First-principles data

At the HSEsol level, Fr₃AtI₂Br₃Cl₃ (Cm, #8) (remark: doubtful: it includes the strain energy of another functional's geometry) shows a mixing enthalpy with respect to R3m FrIBrCl and R3m FrAtBrCl of 0.091 meV/atom.